Calculated properties

NbN in P-6m2, Cl migration by the interstitial mechanism, at rest Cl takes a site of N and pushes that atom out, in the fastest direction, along [001], under 1 bar each of HCl and H2, as if the solution stayed dilute and no compound formed
functional: r²SCAN + harmonic transition-state theory
remark: not checked against measurements; the small cell strains the interstitial, raising its energy; the small cell strains the saddle, raising its energy; a lower path may have been missed; reaching this path from the most stable site may cost more
log10 permeability in atoms/(m·s) at 100 °C: -154.3
log10 permeability in atoms/(m·s) at 400 °C: -77.8
log10 permeability in atoms/(m·s) at 800 °C: -42.3

decomposition of surface-bound Mo(CH₂CHCHCH₂)₃ to surface-bound Mo(CH₂CHCHCH₂)₂(CH₂CHCHCH) and H on Mo(110) with 9.1 coadsorbed NH per nm², 1.75 nm² of surface per periodic cell
functional: optB88-vdW//rev-vdW-DF2
remark: the same calculation in rev-vdW-DF2 missed its lab check on clean surfaces' barriers; the layer has a lower arrangement that the search missed; the barrier may be too low, as DFT didn't follow the whole path; any barrier to entering the layer is left out
transition-state energy relative to the gas-phase reactant: -0.41 eV

bixbyite scandium oxide, O monovacancy (V_O), total spin moment of 0 μB in the 0 charge state and 1 μB in the -1 charge state
functional: DD-r²SCAN
remark: such values missed their lab check
full width at half maximum of the emission band at 0 K for hole capture at charge -1: 0.54 eV

the aqueous cleavage of the Si-C bond of Si(OH)3-CH2F (a cluster model of a low-k film, as made or after a plasma) by F⁻, 3 further explicit waters, etchant at 1 mol/L, associative path
functional: r²SCAN-D4/SMD//B3LYP-D4
remark: this method missed its lab check
activation free energy at 25 °C (largest rise from the reactants or any earlier minimum): 121.6 kJ/mol
log10 k (Eyring, per bond, k in s⁻¹, 25 °C, 1 M etchant): -8.5

gas-phase ion-pair formation e⁻ + CuCp(NH3) → CuCp⁻ + NH3⁺ + e⁻
functional: CCSD(T)//ωB97X-D3(BJ)
remark: not checked against measurements; a structure keeps a stray imaginary mode
thermodynamic threshold energy at 0 K: 10.96 eV

bare Rh(111), O atom (in CO; bonded to C) of the adsorbed product of the step Ni(CO)4 → Ni(CO)3* + CO*, coverage 1.01 per nm²
functional: PBEsol ΔSCF on r²SCAN+rVV10 geometries
remark: its lab check passed, but had no case like this; the product may have lower forms
O 1s core-level binding energy relative to E_F (calibrated against one experimental peak): 530.43 eV

monoclinic HfO2 in P21/c, Ta on Hf's site next to interstitial N, charge 0, on the O site with 3 Hf at 2.04 to 2.14 Å, atom: O with 1 N at 1.49 Å, 1 Ta at 2.02 Å and 2 Hf at 2.18 to 2.67 Å, part of the defect
functional: r²SCAN ΔSCF
remark: such values missed their lab check
O 1s XPS chemical shift vs. the mean of all oxygen sites in the defect-free crystal: 1.38 eV
O 1s BE shift due to initial-state effects, relative to the pristine bulk value averaged over O sites: 1.54 eV
final-state contribution to the O 1s core-level shift relative to the average over O sites in the perfect crystal: -0.16 eV

Os-Al compound OsAl in Pm3̄m, No. 221, Sb dopant on an Os site (Sb_Os)
functional: r2SCAN
remark: not checked against measurements
dissolution energy of Sb with elemental bulk Sb and Os as reference states: 1.75 eV

Ru in P63/mmc, cleavage through a sheet of Co on Ru sites in the (0001) plane, 15.79 Co per nm² or 1 per primitive cell of the plane, neutral cell, cut between atomic planes 2.13 Å apart
functional: r2SCAN
largest local moment μ_max for a cleavage gap opened by 0.25 Å without relaxation: 1.98 Bohr magnetons
largest local moment μ_max for a cleavage gap opened by 0.45 Å without relaxation: 2.03 Bohr magnetons
largest local moment μ_max for a cleavage gap opened by 0.65 Å without relaxation: 2.06 Bohr magnetons
largest local moment μ_max for a cleavage gap opened by 0.9 Å without relaxation: 2.07 Bohr magnetons
largest local moment μ_max for a cleavage gap opened by 1.4 Å without relaxation: 2.07 Bohr magnetons
largest local moment μ_max for a cleavage gap opened by 2.2 Å without relaxation: 2.06 Bohr magnetons

a Si vacancy near the interface of HfO2/SiO2 on Si(001), 4.4 Å into the Si from interface 1, the upper (001) face of Si against SiO2, at a site bonded to 4 Si
functional: HSE06
remark: one site in one model; a metastable level; a nearby site is lower; a lower state of another sort isn't counted; a broken-symmetry spin state; this method missed its lab check
vertical trap level E_T − E_V(Si) for charge +1 → 0: 0.28 eV
Franck-Condon relaxation energy in charge state 0 after the vertical transition from +1: 0.18 eV
vertical trap level E_T − E_V(Si) for charge 0 → +1: -0.04 eV
Franck-Condon relaxation energy in charge state +1 after the vertical transition from 0: 0.14 eV
ΔQ (+1/0): 2.0 amu^½ Å

(110) ZnF₂, ligand transfer F* + AlCl(CH3)2 → CH3* + AlFCl(CH3), which hands CH3 to a top Zn atom (originally bonded to 5 F; already with 1 CH3 in place of as many F), simulation cell with a 1.65 nm² cross-section parallel to the surface
functional: rev-vdW-DF2//r²SCAN+rVV10
remark: not checked against measurements; other bonds change too; the ligand ends on another atom
reaction energy ΔE = E(separated products) − E(separated reactants): 0.11 eV
reaction energy of the product desorption step: 1.29 eV

antiferrodistortive strontium titanate, Re dopant on a Ti site (Re_Ti), charge +1, spin 1, about C1 symmetry, nucleus: O with 1 Re at 1.91 Å, 1 Ti at 2.07 Å and 2 Sr at 2.71 to 2.72 Å, 1.91 Å from the atom with the most spin, mean of 2 alike
functional: r²SCAN on HSE06 geometries
remark: some of the distortion may be the host's own
N↑ − N↓ in the atom's Voronoi cell: 0.072 electrons

near-interfacial H_i defect in an a-ZrO₂/a-Al₂O₃ stack, distance to interface 2 = 0.3 Å, in a-Al₂O₃, CN(O) = 1 at q = +1, CN(Zr) = 2 at q = -1
functional: HISS
remark: one site in one model; the same calculation in HSE06 missed its lab check
defect level (+1/-1) above E_V of a-ZrO₂: 4.13 eV

amorphous HfO₂/monolayer WS₂ stack, O atom (bonded to 3 Hf at 2.02 to 2.13 Å; 1.8 Å from the defect's centre; 3.3 Å into the amorphous HfO2 from the interface) at an O vacancy (charge +2; 4.2 Å into the amorphous HfO2 from the interface) in a stack
functional: HSE06 ΔSCF on HSE06+D3(BJ) geometries
remark: atoms' shifts narrowly missed their lab check; one small model of the interface
ΔBE(O 1s) vs. the interior mean of defect-free amorphous HfO₂: 0.94 eV

reaction (MeCp)* → cyclo[C(CH2)CHCHCHCH]* + H* on Si-terminated ZrSi2(021) (axes c < a < b)
functional: optB88-vdW//rev-vdW-DF2
remark: the same calculation in rev-vdW-DF2 missed its lab check
activation energy (E_a) relative to the adsorbed reactant state: 1.11 eV

fluorine interstitial (F_i) in amorphous Ga-Zn oxide with Ga:Zn = 1:5, average over sites
functional: r²SCAN + transition-state theory
remark: a learned potential made the glass; not checked against measurements; a lower hop is often missed; one hop doesn't show how mobile it is
log10 of the F hopping rate in s⁻¹ over the lowest barrier, charge state -1, at 100 °C: 2.2
log10 of the F hopping rate in s⁻¹ over the lowest barrier, charge state -1, at 250 °C: 5.2
log10 of the F hopping rate in s⁻¹ over the lowest barrier, charge state -1, at 400 °C: 6.8